With r2SCAN+SOC, we obtain for CaZrIr2 (P4/mmm) (-3% biaxial strain in the (001) plane) a volume of 18.2 Å³/atom.